First-principles data

r2SCAN+rVV10 gives Be1 Br4 Li2 (I-42m) a shortest Be–Br distance of 2.19 Å and a shortest Li–Br distance of 2.51 Å.

r2SCAN+U predicts that Na2FeRhO4 (P2/m) has a shortest Fe–O distance of 2.05 Å, a shortest Rh–O distance of 2.07 Å and a shortest Na–O distance of 2.33 Å.

r²SCAN predicts that C1 Pd1 Ti2 (P63/mmc) has a shortest Ti–C distance of 2.11 Å and a shortest Ti–Pd distance of 2.74 Å.

r²SCAN predicts that In2 Mg2 Pd1 (I41/amd) has a shortest Mg–Pd distance of 2.71 Å and a shortest Pd–In distance of 2.74 Å.

r²SCAN gives Cu1 Ga3 Zn1 (P-1) a shortest Cu–Ga distance of 2.38 Å and a shortest Zn–Ga distance of 2.45 Å.

r2SCAN+rVV10 gives Al1 Bi2 Br1 Cl4 Se2 (P-1) a shortest Al–Cl distance of 2.14 Å, a shortest Bi–Se distance of 2.79 Å and a shortest Bi–Br distance of 3.17 Å.

r2SCAN+U predicts that Np1 O6 Pa2 (P-3m1) has a shortest Pa–O distance of 2.19 Å and a shortest Np–O distance of 2.44 Å.

r2SCAN+U+rVV10 gives C6H10CoN2O8 (C2/c) a shortest H–O distance of 0.97 Å, a shortest H–C distance of 1.08 Å, a shortest C–O distance of 1.23 Å, a shortest N–C distance of 1.33 Å and a shortest Co–O distance of 2.08 Å.

r²SCAN predicts that Au6 Cu5 Zn1 (Immm) has a shortest Cu–Au distance of 2.68 Å and a shortest Au–Zn distance of 2.70 Å.

r²SCAN predicts that Ba2 Hf1 La1 O6 (C2/m) has a shortest Hf–O distance of 2.08 Å, a shortest La–O distance of 2.36 Å and a shortest Ba–O distance of 2.68 Å.

r²SCAN gives In3 Pd1 Y1 (Pnma) a shortest Pd–In distance of 2.67 Å and a shortest Y–In distance of 3.23 Å.

r²SCAN gives Al1 Cu2 In1 Rh2 Ti2 (P-4m2) a shortest Rh–Al distance of 2.59 Å, a shortest Ti–Rh distance of 2.59 Å, a shortest Ti–Cu distance of 2.60 Å and a shortest Cu–In distance of 2.73 Å.

r²SCAN predicts that VMo2Rh9 (P4/mmm) has a distance between nearest rhodium atoms of 2.68 Å, a shortest V–Rh distance of 2.68 Å and a shortest Mo–Rh distance of 2.69 Å.

r2SCAN+U predicts that Cl3 F5 Pu3 (P-62m) has a shortest Pu–F distance of 2.38 Å and a shortest Pu–Cl distance of 2.77 Å.

r2SCAN+rVV10 gives Fr2 S2 (Immm) a distance between nearest sulfur atoms of 2.11 Å and a shortest Fr–S distance of 3.53 Å.

r²SCAN predicts that Ge1 In1 Na1 (F-43m) has a shortest In–Ge distance of 2.86 Å and a shortest Na–Ge distance of 2.86 Å.